Calculations on interstitial sulfur diffusion in TiAlN2 in I4_1/amd, #141 (resting configuration: S substituting for N, displaced N atom pushed off its site, minimum-diffusivity direction [001]) with r²SCAN+rVV10 + harmonic transition-state theory on rescaled r²SCAN geometries and vibrations (remark: not checked against measurements; the small cell strains the interstitial, raising its energy; the small cell strains the saddle, raising its energy; one saddle of the network is mostly a move of host atoms, with an assumed prefactor; a lower path may have been missed; most of the impurity would be trapped at vacancies, so a measured diffusivity would be lower) yield a common logarithm of the diffusion constant in m² s⁻¹ at 100 °C of -57.9, a common logarithm of the diffusion constant in m² s⁻¹ at 400 °C of -34.9, a common logarithm of the diffusion constant in m² s⁻¹ at 800 °C of -24.3, a diffusion activation energy Q (from the slope of the Arrhenius plot at 400 °C) of 3.80 eV and a log₁₀ of the diffusivity prefactor in m²/s at 400 °C of -6.4. Calculations on IrF2 adsorbed on Si-terminated IrSi(011) (axes b < a < c) carrying 10.2 preadsorbed F per nm² (supercell area of 1.57 nm²) with rev-vdW-DF2 (remark: the surface itself rearranges; the layer rearranges into a lower form than its reference; an adsorbed state may be short-lived; the layer has a lower arrangement that the search missed; the search may have missed a lower arrangement of the layer; may include a further rebuilding of the surface) yield a d_min(Ir–Si), adsorbate Ir to surface Si of 2.34 angstrom, a shortest bond between an Ir atom of the adsorbate and an Ir atom of the surface of 2.67 angstrom, a d_min(F–Si), adsorbate F to surface Si of 1.82 angstrom and a maximum Ir-F bond length within the adsorbate of 2.16 angstrom.